1. PdNi3SiGe3 [Pm], +1.12% shear strain between [001] and [010]: PET-OMat-S (machine-learned potential) ΔE vs. the undeformed cell 0.366 meV atom⁻¹, σ<sub>shear</sub> 0.746 GPa
2. ordered Hf<sub>0.5</sub>Zr<sub>0.5</sub>O<sub>2</sub> [Cmmm], +3% uniaxial strain along [001]: PET-OMAD-S+D3(BJ) (machine-learned potential) ΔE vs. the undeformed cell 11.80 meV atom⁻¹, σ<sub>uniaxial</sub> (tensile > 0) 10.23 GPa
3. Al<sub>2</sub>InP<sub>3</sub> [Cmc2<sub>1</sub>], -2.25% biaxial strain in the (001) plane: GFN1-xTB (tight binding) ΔE vs. the undeformed cell 10.93 meV atom⁻¹, mean in-plane stress σ<sub>∥</sub> (positive = tensile) -3.509 GPa
4. CoNi3Si8 [Pm-3m], +0.8% biaxial strain in the (110) plane: GGA-PBEsol ΔE vs. the undeformed cell 1.560 meV atom⁻¹, mean in-plane stress σ<sub>∥</sub> (positive = tensile) 2.511 GPa
5. Ru3Ir [P-3m1], -2% biaxial strain in the (11-20) plane: PET-OMat-S (machine-learned potential) ΔE vs. the undeformed cell 22.59 meV atom⁻¹, mean in-plane stress σ<sub>∥</sub> (positive = tensile) -13.34 GPa
6. AuSn2 [I4/mmm], -1.2% biaxial strain in the (001) plane: GGA-PBE ΔE vs. the undeformed cell 1.772 meV atom⁻¹, mean in-plane stress σ<sub>∥</sub> (positive = tensile) -1.032 GPa
7. Ti<sub>3</sub>NbO<sub>8</sub> [Pmm2], +1.5% biaxial strain in the (100) plane: MACE-MPA-0 (machine-learned potential) ΔE vs. the undeformed cell 3.907 meV atom⁻¹, mean in-plane stress σ<sub>∥</sub> (positive = tensile) 2.279 GPa
8. NbVO<sub>4</sub> [Cmmm], +2% biaxial strain in the (100) plane, other dimensions held: MACE-MPA-0 (machine-learned potential) ΔE vs. the undeformed cell 11.71 meV atom⁻¹, mean in-plane stress σ<sub>∥</sub> (positive = tensile) 7.693 GPa
9. Ta4VCN4 [Cm], -3% uniaxial strain along [001]: PET-MAD-S 1.6 (machine-learned potential) ΔE vs. the undeformed cell 14.80 meV atom⁻¹, σ<sub>uniaxial</sub> (tensile > 0) -15.63 GPa
10. TiPtSi [F-43m], +1% uniaxial strain along [001]: CHGNet 0.3.0 (machine-learned potential) ΔE vs. the undeformed cell -0.018 meV atom⁻¹, σ<sub>uniaxial</sub> (tensile > 0) -0.044 GPa
11. hcp yttrium [P6<sub>3</sub>/mmc], -0.75% uniaxial strain along [11-20]: MEAM (force field) ΔE vs. the undeformed cell 0.368 meV atom⁻¹, σ<sub>uniaxial</sub> (tensile > 0) -0.476 GPa
12. BiInAu<sub>4</sub> [R3], +3% uniaxial strain along [0001], other dimensions held: DFT-LDA (remark: doubtful) ΔE vs. the undeformed cell 8.500 meV atom⁻¹
13. thortveitite-type magnesium pyroarsenate, +1.5% biaxial strain in the (010) plane: GGA-PBEsol ΔE vs. the undeformed cell 2.450 meV atom⁻¹, mean in-plane stress σ<sub>∥</sub> (positive = tensile) 2.188 GPa
14. ordered PbMo<sub>0.5</sub>W<sub>0.5</sub>O<sub>4</sub> [I-4], -1% uniaxial strain along [110]: PET-OMat-S (machine-learned potential) ΔE vs. the undeformed cell 0.408 meV atom⁻¹, σ<sub>uniaxial</sub> (tensile > 0) -0.844 GPa
15. PtIrReV [Pmm2], -4.5% biaxial strain in the (001) plane: PET-MAD-S 1.6 (machine-learned potential) ΔE vs. the undeformed cell 116.4 meV atom⁻¹, mean in-plane stress σ<sub>∥</sub> (positive = tensile) -33.68 GPa
16. ZnCd<sub>5</sub>S<sub>3</sub>Se<sub>3</sub> [P3m1], -1% biaxial strain in the (0001) plane: r2SCAN meta-GGA ΔE vs. the undeformed cell 1.766 meV atom⁻¹, mean in-plane stress σ<sub>∥</sub> (positive = tensile) -0.921 GPa